Relaxed structures from a DFT study of Al on Si's site near the interface of Si3N4 on the polar faces of Al0.25Ga0.75N

They can include metastable forms and reference structures, such as a clean host or a free molecule. Learned potentials proposed many of the starting structures, and made any amorphous part.

A periodic cell (Al21Ga55H21N146Si49, net moment 1 μB), relaxed in r2SCAN:
292
Lattice="11.4786 0 0 -0.4415 11.4701 0 -0.3003 -0.2072 23.7841" pbc="T T T"
H 7.253 10.344 0.02
N 10.186 1.206 0.478
N 0.029 6.633 0.534
N 9.161 4.421 0.689
N 6.986 1.99 0.792
N 3.84 2.711 0.836
N 6.072 5.037 0.765
N 2.117 8.897 0.836
N 10.553 9.683 0.818
N 4.3 11.078 0.776
N 0.733 3.498 0.937
N 8.289 7.376 0.915
N 5.229 8.044 0.906
N 1.627 0.421 0.981
N 3.073 5.791 1.005
N 7.458 10.43 1.005
Ga 8.745 2.503 1.228
Ga 10.126 7.855 1.321
Al 9.241 10.979 1.307
Ga 6.532 0.289 1.425
Ga 3.365 0.898 1.439
Al 0.382 1.69 1.379
Ga 5.683 3.194 1.397
Ga 10.948 4.857 1.404
Ga 7.827 5.576 1.444
Ga 1.743 7.064 1.381
Al 0.825 10.182 1.414
Ga 2.53 4.038 1.459
Al 4.778 6.276 1.451
Ga 6.979 8.641 1.536
Ga 3.893 9.336 1.495
N 9.218 10.936 3.231
N 0.349 1.737 3.3
N 8.786 2.516 3.254
N 10.95 4.853 3.327
N 10.094 7.844 3.287
N 0.854 10.071 3.323
N 6.52 0.208 3.373
N 3.484 0.954 3.387
N 5.656 3.323 3.359
N 2.576 4.061 3.412
N 7.81 5.551 3.369
N 4.805 6.328 3.365
N 1.73 7.107 3.367
N 6.937 8.613 3.446
N 3.888 9.321 3.419
Ga 1.678 0.44 3.929
Ga 10.084 1.239 3.949
Ga 6.995 2.017 3.928
Al 3.032 5.825 3.941
Ga 10.535 9.649 3.927
Ga 3.901 2.753 3.99
Ga 0.79 3.516 3.958
Ga 9.19 4.287 3.952
Al 6.079 5.055 3.974
Ga -0.049 6.608 3.994
Ga 8.324 7.344 3.973
Al 5.207 8.082 4.012
Al 2.132 8.857 3.997
Ga 7.448 10.435 3.967
Ga 4.34 11.146 4.035
N 1.691 0.456 5.899
N 10.089 1.226 5.902
N 6.982 1.959 5.903
N 3.89 2.75 5.933
N 0.771 3.543 5.92
N 9.245 4.301 5.905
N 6.098 5.046 5.859
N 2.992 5.845 5.857
N -0.034 6.561 5.944
N 8.331 7.361 5.91
N 5.186 8.128 5.891
N 2.159 8.85 5.897
N 10.531 9.652 5.88
N 7.417 10.455 5.92
N 4.365 11.128 5.986
Al 6.544 0.214 6.532
Ga 8.755 2.5 6.516
Ga 5.665 3.259 6.535
Ga 2.562 4.048 6.527
Al 10.977 4.801 6.521
Ga 7.868 5.559 6.498
Ga 4.77 6.321 6.524
Al 1.715 7.096 6.499
Ga 10.108 7.875 6.533
Ga 6.973 8.644 6.504
Al 3.889 9.365 6.525
Ga 9.206 10.915 6.545
Ga 3.45 0.962 6.568
Ga 0.38 1.737 6.558
Ga 0.826 10.143 6.553
N 6.535 0.216 8.436
N 10.99 4.791 8.418
N 7.824 5.554 8.433
N 1.725 7.096 8.386
N 6.943 8.626 8.448
N 3.92 9.329 8.414
N 3.421 1.001 8.529
N 0.416 1.7 8.53
N 8.755 2.503 8.458
N 5.629 3.285 8.493
N 2.61 4.006 8.487
N 4.826 6.316 8.48
N 10.104 7.91 8.474
N 0.845 10.19 8.525
N 9.211 10.914 8.496
Ga 9.198 4.313 9.03
Ga -0.041 6.602 9.029
Ga 8.313 7.359 9.016
Al 5.221 8.091 9.032
Ga 10.086 1.235 9.111
Ga 6.979 1.998 9.094
Al 3.897 2.756 9.106
Ga 0.839 3.516 9.134
Al 6.106 5.032 9.054
Ga 3.019 5.814 9.094
Ga 2.153 8.857 9.117
Ga 7.426 10.408 9.086
Ga 4.309 11.134 9.069
Al 1.716 0.453 9.171
Ga 10.557 9.692 9.193
N 6.13 5.001 10.947
N 8.345 7.381 10.925
N 5.213 8.088 10.918
N 3.903 2.764 11.006
N 9.196 4.314 10.953
N 2.967 5.841 11.041
N -0.015 6.642 10.951
N 7.432 10.412 11.047
N 4.264 11.05 11.008
N 1.686 0.454 11.095
N 10.069 1.296 11.056
N 7.041 1.982 11.065
N 0.82 3.496 11.135
N 2.182 8.806 11.083
N 10.559 9.754 11.211
Ga 10.968 4.867 11.53
Ga 6.466 0.168 11.592
Al 8.788 2.581 11.581
Ga 5.671 3.229 11.632
Ga 7.862 5.621 11.587
Ga 4.785 6.274 11.558
Ga 10.1 7.9 11.604
Ga 6.986 8.597 11.564
Al 3.93 9.269 11.61
Ga 3.474 0.967 11.715
Al 0.352 1.707 11.657
Al 1.672 7.071 11.678
Ga 2.606 4.057 11.784
Ga 9.133 11.026 11.759
Ga 0.945 10.117 11.87
H 0.229 1.516 13.235
H 3.707 1.12 13.29
N 6.102 0.015 13.424
N 8.948 2.948 13.387
N 10.798 5.202 13.456
N 8.079 5.772 13.502
N 5.011 6.115 13.455
N 9.998 7.818 13.497
N 6.986 8.285 13.45
N 1.401 7.15 13.55
N 4.063 8.697 13.556
N 5.582 3.145 13.73
N 2.959 4.278 13.661
N 9.032 -0.002 13.802
N 1.577 9.83 13.813
H 6.556 3.398 13.939
H -0.012 4.536 13.876
Si 9.153 4.568 13.94
Si 8.4 7.418 14.01
Si 5.495 7.624 14.044
H 4.265 9.631 13.952
Si -0.208 6.842 14.12
Si 4.565 4.66 14.214
H 0.45 2.656 14.303
Si 2.389 8.345 14.317
H 9.331 10.973 14.355
Si 5.623 1.349 14.455
Si 6.967 11.187 14.485
Si 8.851 1.724 14.566
N 0.557 3.396 15.011
N 7.274 1.389 15.147
Si 2.177 3.907 15.128
Si 0.902 10.607 15.107
N 1.534 0.809 15.368
N 10.677 10.652 15.533
N 9.21 4.324 15.609
N 3.375 2.749 15.711
N 8.472 7.86 15.716
N 4.67 0.477 15.771
N 10.105 1.84 15.769
N 5.698 7.662 15.754
N 6.598 10.185 15.791
N 4.719 4.843 15.943
N -0.376 6.795 15.872
Si 10.622 3.46 16.038
N 2.814 8.048 16.005
Si -0.09 0.812 16.137
Si 3.031 1.183 16.137
H 9.046 5.118 16.214
N 1.957 5.261 16.252
Si 7.044 8.597 16.297
Si 4.38 7.935 16.746
N 1.292 10.025 16.746
Si 4.554 3.354 16.84
Si 9.813 7.59 16.753
Si 5.28 10.875 16.785
H 6.451 2.085 16.94
Si 0.506 5.757 17.011
Si 3.453 5.401 17.055
Si -0.357 10.204 17.154
Si 2.518 9.171 17.45
N 4.252 9.584 17.378
N 11.08 4.215 17.479
N 5.714 2.382 17.585
H 6.829 6.04 17.688
N 2.597 1.357 17.781
N 10.309 8.92 17.795
N -0.13 0.322 17.86
N 9.412 6.438 17.947
N 4.07 6.708 17.947
N 6.854 0.133 18.039
N 7.093 8.778 18.008
N 3.505 4.01 18.053
H 2.038 0.622 18.188
N 0.615 6.752 18.448
H 8.744 2.139 18.528
Si 7.94 5.994 18.652
Si 7.379 10.374 18.742
Si 2.695 2.729 18.794
Si 10.066 3.887 18.921
Si 5.903 1.293 19.024
N 9.657 2.209 18.971
N 8.37 4.438 19.218
Si 10.578 6.526 19.234
N 2.12 8.852 19.184
Si 10.383 0.695 19.282
N 8.99 10.684 19.358
Si 10.115 9.307 19.498
Si 6.514 8.131 19.567
Si 4.286 6.285 19.671
N 4.998 -0.087 19.817
N 1.347 3.034 19.843
Si 1.617 7.279 19.803
N 3.885 2.269 19.927
N 10.966 4.983 19.928
N 5.426 4.907 20.015
N 2.587 5.878 20.126
N 7.505 6.866 20.099
N 4.905 7.927 20.118
N 6.428 2.487 20.249
N 9.902 7.782 20.175
N 6.657 9.751 20.179
N 2.169 0.314 20.346
Si 7.113 4.065 20.309
N -0.02 9.905 20.441
Si 1.729 10.065 20.429
Si 1.17 4.662 20.491
Si 4.909 3.369 20.616
Si 3.8 0.727 20.654
Si 4.792 9.724 20.66
Si 1.168 1.59 20.931
N 11.008 0.953 21.002
H -0.375 10.724 20.954
Si 8.701 7.367 21.329
N 0.708 7.401 21.41
H 0.174 8.268 21.367
N 3.142 9.867 21.536
Si 7.266 10.075 21.782
N 8.355 0.26 22.001
N 7.3 4.386 22.044
H 7.535 0.83 22.237
N 0.807 4.872 22.162
N 9.547 6.02 22.203
N 8.213 8.733 22.192
N 4.141 0.936 22.324
Si 9.76 1.284 22.346
N 9.928 3.021 22.317
N 4.494 3.648 22.263
N 5.537 10.11 22.273
N 1.756 2.239 22.391
H 5.373 6.16 22.41
Si -0.153 6.241 22.48
Si 8.914 4.396 22.686
Si 5.727 4.775 22.79
Si 4.065 10.815 22.808
Si 3.43 2.387 22.89
Al 0.321 3.306 22.893
H 1.889 8.671 23.598
H 10.197 9.453 23.578
H 7.934 7.331 23.687
H 4.965 7.906 23.669

A periodic cell (Al21Ga55H21N146Si49, charge -1), relaxed in HSE06:
292
Lattice="11.4786 0 0 -0.4415 11.4701 0 -0.3003 -0.2072 23.7841" pbc="T T T"
H 7.288 10.334 0.024
N 10.187 1.201 0.48
N 0.029 6.629 0.531
N 9.161 4.419 0.688
N 6.989 1.986 0.823
N 3.84 2.705 0.835
N 6.074 5.033 0.767
N 10.555 9.679 0.838
N 4.302 11.068 0.771
N 0.74 3.495 0.942
N 8.295 7.375 0.924
N 5.234 8.039 0.926
N 2.114 8.893 0.854
N 1.626 0.409 0.994
N 3.09 5.793 1.006
N 7.465 10.423 1.013
Ga 8.751 2.501 1.227
Ga 10.137 7.847 1.327
Al 9.247 10.977 1.319
Ga 6.532 0.278 1.424
Ga 3.358 0.894 1.434
Al 0.396 1.684 1.379
Ga 5.677 3.194 1.396
Ga 10.956 4.854 1.395
Ga 7.823 5.573 1.442
Ga 1.77 7.038 1.37
Al 0.83 10.182 1.435
Ga 2.546 4.069 1.454
Al 4.754 6.264 1.466
Ga 6.981 8.633 1.544
Ga 3.891 9.326 1.499
N 9.219 10.933 3.243
N 0.347 1.736 3.306
N 8.788 2.514 3.259
N 10.95 4.851 3.326
N 10.093 7.839 3.297
N 0.854 10.065 3.344
N 6.521 0.202 3.377
N 3.491 0.949 3.39
N 5.657 3.321 3.364
N 2.575 4.045 3.421
N 7.815 5.547 3.372
N 4.824 6.329 3.387
N 1.722 7.109 3.379
N 3.89 9.318 3.427
N 6.941 8.612 3.456
Ga 1.682 0.439 3.915
Ga 10.087 1.238 3.949
Ga 6.995 2.014 3.919
Ga 9.195 4.285 3.949
Al 3.033 5.821 3.907
Ga 10.537 9.642 3.931
Ga 3.898 2.751 3.989
Ga 0.794 3.516 3.952
Al 6.082 5.053 3.978
Ga -0.043 6.604 3.994
Ga 8.324 7.339 3.975
Al 5.21 8.076 4.016
Al 2.132 8.845 4
Ga 7.447 10.432 3.968
Ga 4.339 11.14 4.035
N 2.994 5.84 5.848
N 1.692 0.454 5.898
N 10.088 1.222 5.906
N 6.983 1.955 5.902
N 3.891 2.744 5.937
N 0.768 3.54 5.922
N 9.244 4.297 5.907
N 6.102 5.039 5.866
N 8.329 7.358 5.917
N 5.188 8.126 5.898
N 2.16 8.848 5.905
N 10.529 9.648 5.887
N 7.417 10.451 5.925
N -0.038 6.557 5.95
N 4.365 11.125 5.99
Al 6.543 0.211 6.529
Ga 8.755 2.496 6.512
Ga 5.664 3.253 6.53
Ga 2.562 4.047 6.512
Al 10.978 4.797 6.519
Ga 7.868 5.555 6.496
Ga 4.766 6.316 6.511
Al 1.717 7.088 6.488
Ga 10.107 7.87 6.533
Ga 6.971 8.641 6.503
Al 3.89 9.361 6.523
Ga 0.826 10.142 6.545
Ga 9.205 10.912 6.544
Ga 3.448 0.96 6.562
Ga 0.381 1.734 6.55
N 6.534 0.213 8.437
N 10.987 4.787 8.419
N 7.823 5.551 8.435
N 1.723 7.091 8.381
N 3.919 9.326 8.415
N 3.42 0.996 8.528
N 0.413 1.696 8.527
N 8.753 2.499 8.457
N 5.628 3.281 8.492
N 2.608 4.004 8.48
N 4.823 6.312 8.475
N 10.101 7.907 8.477
N 6.942 8.623 8.45
N 0.841 10.186 8.521
N 9.207 10.91 8.498
Ga 9.195 4.308 9.026
Al 6.102 5.03 9.049
Ga -0.042 6.599 9.021
Ga 8.309 7.356 9.014
Al 5.219 8.085 9.026
Ga 10.084 1.232 9.105
Ga 6.977 1.996 9.09
Al 3.893 2.755 9.099
Ga 0.84 3.512 9.125
Ga 3.018 5.81 9.086
Ga 2.15 8.853 9.106
Ga 7.422 10.406 9.085
Ga 4.307 11.13 9.063
Al 1.713 0.449 9.163
Ga 10.556 9.69 9.19
N 6.125 4.998 10.944
N -0.021 6.639 10.946
N 8.339 7.378 10.923
N 5.208 8.082 10.914
N 10.064 1.293 11.05
N 3.899 2.762 11
N 9.193 4.312 10.95
N 2.961 5.84 11.035
N 7.427 10.409 11.049
N 4.263 11.044 11.005
N 1.682 0.447 11.085
N 7.035 1.979 11.061
N 0.817 3.494 11.124
N 2.175 8.804 11.075
N 10.553 9.752 11.21
Ga 10.966 4.862 11.524
Ga 6.462 0.167 11.594
Al 0.35 1.706 11.641
Al 8.784 2.578 11.574
Ga 5.665 3.226 11.627
Ga 7.858 5.617 11.581
Ga 4.779 6.269 11.555
Ga 10.095 7.896 11.601
Ga 6.98 8.592 11.561
Al 3.923 9.261 11.598
Ga 3.47 0.963 11.702
Al 1.665 7.07 11.673
Ga 2.602 4.056 11.78
Ga 9.128 11.025 11.755
Ga 0.94 10.114 11.865
H 0.235 1.506 13.219
H 3.688 1.114 13.282
N 6.098 0.033 13.427
N 8.944 2.946 13.378
N 10.796 5.198 13.449
N 6.976 8.273 13.446
N 8.076 5.765 13.494
N 5.009 6.104 13.451
N 1.385 7.156 13.543
N 9.985 7.809 13.491
N 4.053 8.688 13.548
N 5.572 3.14 13.73
N 2.948 4.283 13.654
N 9.023 0.005 13.805
N 1.569 9.831 13.809
H 6.542 3.397 13.94
H -0.019 4.533 13.875
Si 9.153 4.565 13.928
H 4.258 9.619 13.942
Si 8.39 7.408 14.007
Si 5.485 7.615 14.039
Si -0.22 6.839 14.114
Si 4.548 4.654 14.214
H 0.456 2.65 14.304
Si 2.378 8.346 14.311
H 9.321 10.985 14.36
Si 5.619 1.36 14.463
Si 6.958 11.2 14.489
Si 8.849 1.729 14.565
N 0.557 3.395 15.002
N 7.272 1.396 15.149
Si 2.175 3.912 15.124
Si 0.899 10.607 15.107
N 1.533 0.808 15.37
N 10.676 10.658 15.525
N 9.206 4.315 15.593
N 3.373 2.75 15.699
N 5.687 7.665 15.746
N 8.459 7.857 15.71
N 4.666 0.486 15.768
N 10.111 1.841 15.755
N 6.589 10.189 15.786
N 4.698 4.843 15.941
N -0.392 6.79 15.861
Si 10.621 3.462 16.024
N 2.806 8.051 15.997
Si -0.089 0.813 16.135
Si 3.027 1.19 16.138
H 9.042 5.102 16.204
N 1.943 5.261 16.248
Si 7.033 8.599 16.289
Si 9.803 7.585 16.747
Si 4.371 7.938 16.74
N 1.281 10.021 16.739
Si 4.533 3.354 16.839
Si 5.272 10.879 16.784
H 6.43 2.079 16.941
Si 0.487 5.755 17.008
Si 3.436 5.403 17.055
Si -0.368 10.205 17.148
Si 2.507 9.166 17.444
N 4.238 9.585 17.362
N 11.068 4.218 17.462
N 5.691 2.377 17.579
H 6.817 6.055 17.688
N 2.585 1.369 17.776
N 10.291 8.922 17.779
N -0.139 0.321 17.852
N 9.403 6.433 17.938
N 4.058 6.712 17.939
N 6.83 0.137 18.037
N 7.079 8.784 18
N 3.493 4.013 18.052
H 2.044 0.628 18.193
N 0.6 6.762 18.429
H 8.715 2.152 18.6
Si 7.933 5.997 18.648
Si 7.363 10.379 18.735
Si 2.688 2.733 18.8
Si 10.061 3.898 18.909
Si 5.871 1.302 19.024
N 9.661 2.217 18.959
N 8.354 4.438 19.205
Si 10.572 6.519 19.229
N 2.114 8.851 19.173
Si 10.379 0.7 19.28
N 8.978 10.69 19.341
Si 10.101 9.307 19.481
Si 6.505 8.131 19.56
Si 4.268 6.286 19.666
N 4.988 -0.089 19.813
N 1.341 3.037 19.841
Si 1.6 7.275 19.786
N 3.891 2.258 19.916
N 10.942 4.983 19.916
N 5.412 4.91 20.02
N 2.571 5.883 20.109
N 7.495 6.864 20.091
N 4.897 7.931 20.106
N 6.419 2.496 20.237
N 9.885 7.784 20.159
N 6.649 9.751 20.17
N 2.159 0.315 20.338
Si 7.099 4.079 20.305
N -0.027 9.908 20.413
Si 1.723 10.065 20.413
Si 1.135 4.664 20.493
Si 4.904 3.366 20.618
Si 3.789 0.717 20.658
Si 4.784 9.727 20.652
Si 1.165 1.597 20.931
H -0.38 10.727 20.926
N 11.005 0.95 20.999
Si 8.693 7.364 21.321
H 0.14 8.251 21.328
N 0.684 7.393 21.381
N 3.138 9.878 21.519
Si 7.259 10.07 21.774
N 8.36 0.25 22.006
N 7.295 4.385 22.039
H 7.54 0.825 22.218
N 0.801 4.873 22.159
N 9.535 6.024 22.204
N 8.197 8.726 22.183
N 4.132 0.932 22.324
N 9.923 3.013 22.327
N 4.495 3.637 22.262
N 5.531 10.111 22.259
Si 9.763 1.281 22.353
N 1.755 2.237 22.386
H 5.367 6.153 22.41
Si -0.162 6.227 22.471
Si 8.912 4.394 22.684
Si 5.719 4.769 22.792
Si 4.061 10.814 22.803
Si 3.421 2.385 22.891
Al 0.33 3.312 22.897
H 1.879 8.679 23.618
H 10.213 9.458 23.6
H 7.946 7.328 23.698
H 4.963 7.879 23.691

A periodic cell (Al21Ga55H21N146Si49, net moment 1 μB), relaxed in HSE06:
292
Lattice="11.4786 0 0 -0.4415 11.4701 0 -0.3003 -0.2072 23.7841" pbc="T T T"
H 7.316 10.321 0.024
N 10.204 1.199 0.465
N 0.037 6.625 0.526
N 9.194 4.393 0.641
N 6.996 1.971 0.801
N 3.857 2.696 0.84
N 6.09 5.024 0.761
N 10.565 9.675 0.834
N 4.307 11.06 0.771
N 8.311 7.363 0.916
N 5.246 8.031 0.922
N 2.125 8.886 0.851
N 1.637 0.404 0.976
N 0.761 3.492 0.963
N 3.103 5.785 0.981
N 7.476 10.414 1.013
Ga 8.736 2.487 1.252
Ga 10.148 7.846 1.337
Al 9.255 10.956 1.333
Ga 6.536 0.265 1.424
Ga 3.368 0.884 1.441
Al 0.422 1.677 1.394
Ga 5.692 3.184 1.4
Ga 10.981 4.861 1.402
Ga 7.832 5.567 1.436
Ga 1.789 7.033 1.373
Al 0.844 10.177 1.435
Ga 2.583 4.068 1.48
Al 4.762 6.26 1.465
Ga 6.989 8.621 1.546
Ga 3.901 9.318 1.501
N 9.23 10.93 3.242
N 0.358 1.73 3.306
N 8.799 2.508 3.252
N 10.959 4.846 3.321
N 10.105 7.835 3.296
N 0.865 10.062 3.34
N 6.53 0.196 3.372
N 3.498 0.944 3.39
N 5.67 3.313 3.36
N 2.589 4.043 3.429
N 7.831 5.535 3.356
N 4.832 6.321 3.382
N 1.734 7.101 3.374
N 3.9 9.311 3.426
N 6.952 8.604 3.453
Ga 1.693 0.432 3.93
Ga 7.002 2.005 3.93
Al 3.045 5.819 3.925
Ga 10.55 9.638 3.938
Ga 10.099 1.231 3.957
Ga 3.912 2.743 3.997
Ga 0.806 3.511 3.96
Ga 9.207 4.28 3.956
Al 6.092 5.046 3.977
Ga -0.031 6.601 3.999
Ga 8.335 7.333 3.977
Al 5.219 8.07 4.018
Al 2.142 8.84 4.003
Ga 7.454 10.425 3.973
Ga 4.348 11.133 4.039
N 1.699 0.451 5.902
N 10.095 1.22 5.904
N 6.991 1.95 5.902
N 3.9 2.741 5.938
N 0.775 3.537 5.921
N 9.252 4.292 5.904
N 6.111 5.036 5.861
N 3.002 5.838 5.853
N -0.03 6.553 5.948
N 8.337 7.352 5.912
N 5.195 8.122 5.896
N 2.167 8.844 5.903
N 10.536 9.645 5.887
N 7.425 10.447 5.923
N 4.372 11.121 5.989
Al 6.55 0.206 6.534
Ga 8.762 2.492 6.518
Ga 5.672 3.252 6.535
Ga 2.57 4.044 6.519
Al 10.985 4.794 6.524
Ga 7.875 5.551 6.501
Ga 4.776 6.313 6.516
Al 1.724 7.087 6.494
Ga 10.114 7.866 6.536
Ga 6.978 8.637 6.506
Al 3.897 9.357 6.526
Ga 9.211 10.909 6.548
Ga 3.457 0.956 6.569
Ga 0.388 1.732 6.558
Ga 0.834 10.138 6.552
N 6.538 0.212 8.437
N 10.992 4.785 8.42
N 7.827 5.549 8.435
N 1.727 7.09 8.383
N 6.946 8.622 8.449
N 3.923 9.324 8.415
N 3.425 0.995 8.529
N 0.417 1.696 8.529
N 8.757 2.498 8.458
N 5.633 3.28 8.492
N 2.612 4.002 8.482
N 4.828 6.31 8.475
N 10.105 7.906 8.476
N 0.846 10.185 8.523
N 9.211 10.909 8.498
Ga 9.199 4.307 9.029
Ga -0.039 6.598 9.024
Ga 8.313 7.355 9.016
Al 5.223 8.085 9.028
Ga 10.088 1.231 9.109
Ga 6.981 1.995 9.093
Al 3.898 2.754 9.102
Ga 0.844 3.511 9.129
Al 6.107 5.029 9.052
Ga 3.022 5.809 9.089
Ga 2.154 8.852 9.11
Ga 7.426 10.404 9.086
Ga 4.311 11.129 9.065
Al 1.717 0.449 9.167
Ga 10.559 9.689 9.192
N 6.126 4.998 10.945
N -0.02 6.64 10.948
N 8.34 7.38 10.923
N 5.209 8.083 10.915
N 3.901 2.763 11.002
N 9.194 4.313 10.952
N 2.963 5.84 11.035
N 7.428 10.41 11.049
N 4.264 11.044 11.005
N 1.685 0.45 11.089
N 10.066 1.294 11.052
N 7.036 1.979 11.062
N 0.818 3.496 11.126
N 2.175 8.805 11.076
N 10.555 9.753 11.209
Ga 10.967 4.864 11.524
Ga 6.463 0.167 11.592
Al 0.352 1.707 11.644
Al 8.784 2.578 11.575
Ga 5.667 3.227 11.628
Ga 7.858 5.619 11.579
Ga 4.78 6.27 11.555
Ga 10.095 7.898 11.6
Ga 6.98 8.594 11.562
Al 3.924 9.262 11.599
Ga 3.473 0.964 11.704
Al 1.667 7.07 11.673
Ga 2.602 4.056 11.779
Ga 9.128 11.026 11.753
Ga 0.939 10.116 11.863
H 0.232 1.509 13.223
H 3.704 1.122 13.286
N 6.091 0.03 13.425
N 8.939 2.95 13.379
N 6.971 8.279 13.449
N 10.792 5.203 13.45
N 8.072 5.772 13.493
N 5.006 6.106 13.452
N 1.383 7.159 13.544
N 9.982 7.816 13.492
N 4.049 8.69 13.55
N 5.567 3.143 13.731
N 2.945 4.285 13.655
N 9.015 0.01 13.805
N 1.564 9.835 13.81
H 6.537 3.398 13.944
H -0.022 4.539 13.873
Si 9.147 4.57 13.923
H 4.255 9.623 13.941
Si 8.387 7.414 14.003
Si 5.481 7.617 14.037
Si -0.223 6.844 14.11
Si 4.544 4.656 14.212
H 0.449 2.655 14.297
Si 2.373 8.351 14.308
H 9.312 10.989 14.358
Si 5.607 1.36 14.454
Si 6.95 11.203 14.486
Si 8.837 1.732 14.562
N 0.552 3.394 15.001
N 7.26 1.398 15.148
Si 2.17 3.913 15.12
Si 0.893 10.612 15.104
N 1.526 0.814 15.369
N 10.669 10.666 15.527
N 9.199 4.324 15.59
N 3.364 2.753 15.703
N 5.68 7.666 15.748
N 8.455 7.865 15.708
N 4.657 0.486 15.767
N 10.098 1.847 15.758
N 6.581 10.193 15.786
N 4.692 4.845 15.943
N -0.394 6.8 15.862
Si 10.613 3.467 16.013
N 2.796 8.058 15.999
Si -0.095 0.824 16.124
Si 3.021 1.191 16.137
H 9.042 5.118 16.194
N 1.935 5.262 16.248
Si 7.026 8.604 16.282
Si 9.799 7.596 16.741
Si 4.362 7.942 16.737
N 1.276 10.035 16.743
Si 4.526 3.356 16.837
Si 5.263 10.881 16.777
H 6.415 2.075 16.933
Si 3.428 5.403 17.05
Si 0.481 5.76 17
Si -0.372 10.216 17.145
Si 2.501 9.174 17.439
N 4.232 9.587 17.369
N 11.059 4.223 17.454
N 5.682 2.377 17.579
H 6.799 6.073 17.673
N 2.581 1.367 17.778
N 10.289 8.933 17.782
N -0.149 0.335 17.853
N 9.394 6.444 17.933
N 4.044 6.715 17.938
N 6.826 0.139 18.035
N 7.076 8.789 17.997
N 3.486 4.016 18.055
H 2.035 0.626 18.189
N 0.587 6.751 18.439
H 8.7 2.157 18.588
Si 7.919 6.011 18.628
Si 7.354 10.382 18.731
Si 2.68 2.733 18.794
Si 10.038 3.911 18.877
Si 5.871 1.3 19.015
N 9.636 2.23 18.973
N 8.333 4.447 19.181
Si 10.554 6.522 19.225
N 2.09 8.859 19.174
Si 10.36 0.711 19.26
N 8.969 10.702 19.352
Si 6.489 8.134 19.547
Si 10.091 9.319 19.477
Si 4.253 6.29 19.656
N 4.978 -0.084 19.808
N 1.324 3.04 19.835
Si 1.588 7.281 19.783
N 3.862 2.266 19.933
N 10.907 4.974 19.921
N 5.397 4.914 20.016
N 2.555 5.884 20.109
N 7.483 6.868 20.081
N 4.883 7.933 20.1
N 6.407 2.503 20.23
N 9.879 7.794 20.157
N 6.638 9.751 20.165
Si 7.07 4.094 20.271
N 2.144 0.321 20.352
N -0.046 9.928 20.424
Si 1.711 10.071 20.418
Si 1.12 4.67 20.47
Si 4.891 3.367 20.614
Si 4.768 9.727 20.643
Si 3.783 0.719 20.66
Si 1.175 1.618 20.934
N 10.977 1.019 21.029
H -0.399 10.718 20.967
Si 8.676 7.379 21.301
H 0.128 8.256 21.334
N 0.674 7.399 21.384
N 3.126 9.882 21.516
Si 7.232 10.048 21.773
N 8.351 0.219 22.03
N 7.286 4.401 22.015
N 0.778 4.873 22.14
N 9.531 6.044 22.195
N 8.181 8.718 22.188
H 7.544 0.799 22.284
N 4.148 0.926 22.323
N 4.503 3.637 22.264
N 5.517 10.095 22.255
Si 9.768 1.177 22.403
N 1.792 2.241 22.384
N 9.925 2.986 22.411
H 5.36 6.158 22.409
Si -0.158 6.241 22.475
Si 8.866 4.485 22.671
Si 5.71 4.775 22.789
Si 4.056 10.805 22.804
Si 3.455 2.378 22.898
Al 0.45 3.331 22.944
H 1.891 8.673 23.615
H 10.225 9.449 23.597
H 7.959 7.335 23.692
H 4.973 7.876 23.687
